With DFT (r2SCAN), we obtain for monoclinic Zr4ZnSr23O32 [No. 8] a modulus of rigidity of 55 GPa and a tensile modulus of 137 GPa.

Calculations on the trigonal CuLuSe2 (01-11) surface [No. 156] with DFT (r2SCAN) (remark: may be polar) yield a surface energy σ of 0.51 J m-2.